{"formula": "rutile SnO₂", "sg": "P4₂/mnm", "case": "Rh substituting for Sn (Rh_{Sn}), charge 0, spin 1/2, about D2h symmetry, nucleus: Sn with 6 O at 2.06 to 2.07 Å, 3.7 Å from the atom with the most spin, mean of 4 alike", "xc": "r2SCAN on HSE06 geometries", "remark": "the isotropic part lacks core polarization", "isotropic ¹¹⁹Sn hyperfine coupling a [MHz]": 11.2, "axial ¹¹⁹Sn hyperfine coupling b (A∥ = a + 2b) [MHz]": 0.35}